{"compound": "W4Mo2C3Si3", "space_group": "P3m1", "method": "r²SCAN", "mean density of states in a window of roughly ±0.4 eV centred on EF [states/eV per atom]": 0.399}
{"compound": "Ti5ZrC6", "space_group": "P4/mmm", "method": "WC", "mean density of states in a window of roughly ±0.4 eV centred on EF [states/eV per atom]": 0.166}
{"compound": "PbSi7C2Ge6", "space_group": "Imm2", "system": "+0.8% strain applied along the [001] axis", "method": "PBEsol", "mean density of states in a window of roughly ±0.4 eV centred on EF [states/eV per atom]": 0.242, "total energy per atom referenced to zero strain [meV/atom]": 0.311, "σ_uniaxial (tensile > 0) [GPa]": 0.669}
{"compound": "Co2FeGa", "space_group": "P4/mmm", "method": "PBEsol", "mean density of states in a window of roughly ±0.4 eV centred on EF [states/eV per atom]": 0.608, "near-EF spin polarization [%]": -13.76, "maximum site-projected spin moment [Bohr magnetons]": 2.762}
{"compound": "AlCd2AgO4", "space_group": "I-42m", "method": "PBEsol+U", "mean density of states in a window of roughly ±0.4 eV centred on EF [states/eV per atom]": 0.228}
{"compound": "PbCdAg2O4", "space_group": "I-42m", "method": "BEEF-vdW", "mean density of states in a window of roughly ±0.4 eV centred on EF [states/eV per atom]": 0.481}
{"compound": "Sc3RuPt2", "space_group": "C2/m", "method": "BLYP", "remark": "doubtful: the cells may differ in a second way, such as a distortion that only some of them made, so their differences needn't come from the stated change", "mean density of states in a window of roughly ±0.4 eV centred on EF [states/eV per atom]": 0.548}
{"compound": "ordered Mo0.5W2.5Pt", "space_group": "C2/m", "method": "r²SCAN", "mean density of states in a window of roughly ±0.4 eV centred on EF [states/eV per atom]": 0.712, "highest Γ-point phonon frequency of the simulation cell [cm⁻¹]": 241.2, "ΔE_mix vs. P2/m Mo3Pt and P2/m W3Pt [meV/atom]": 5.206}
{"compound": "Pd2In4MgSr", "space_group": "Immm", "method": "PBEsol", "mean density of states in a window of roughly ±0.4 eV centred on EF [states/eV per atom]": 0.383, "highest Γ-point phonon frequency of the simulation cell [cm⁻¹]": 329.3, "ΔE_mix vs. Immm SrMg5Pd2 and Immm SrIn5Pd2 [meV/atom]": -60.77}
{"compound": "Zn6Pt3CuMg2", "space_group": "Imm2", "method": "HSEsol", "mean density of states in a window of roughly ±0.4 eV centred on EF [states/eV per atom]": 0.271, "ΔE_mix vs. P6/mmm MgPt2Zn3 and P6/mmm MgCu2Zn3 [meV/atom]": -19.79}
{"compound": "Hf3Co3Ni3In2Ga", "space_group": "Imm2", "method": "PBEsol", "mean density of states in a window of roughly ±0.4 eV centred on EF [states/eV per atom]": 0.792, "near-EF spin polarization [%]": -2.66, "maximum site-projected spin moment [Bohr magnetons]": 0.391, "ΔE_mix vs. F-43m HfCoNiIn and F-43m HfCoNiGa [meV/atom]": 4.578}
{"compound": "Sn4SiGe5", "space_group": "Imm2", "method": "r²SCAN", "mean density of states in a window of roughly ±0.4 eV centred on EF [states/eV per atom]": 0.073, "highest Γ-point phonon frequency of the simulation cell [cm⁻¹]": 357.2, "ΔE_mix vs. Imm2 Sn2Si3 and Imm2 Sn2Ge3 [meV/atom]": -0.297}
{"compound": "InGeSn4Te6", "space_group": "C2/m", "method": "r²SCAN+SOC", "mean density of states in a window of roughly ±0.4 eV centred on EF [states/eV per atom]": 0.239}
{"compound": "GaAl2Zr6C3", "space_group": "C2/m", "method": "r²SCAN+SOC", "mean density of states in a window of roughly ±0.4 eV centred on EF [states/eV per atom]": 0.352}
{"compound": "PdTe5", "space_group": "P2/m", "method": "HISS+SOC", "mean density of states in a window of roughly ±0.4 eV centred on EF [states/eV per atom]": 0.285}
{"compound": "Fe6La3Si2Ge", "space_group": "C2/m", "method": "r²SCAN+rVV10", "mean density of states in a window of roughly ±0.4 eV centred on EF [states/eV per atom]": 0.755, "near-EF spin polarization [%]": -19.64, "maximum site-projected spin moment [Bohr magnetons]": 2.224}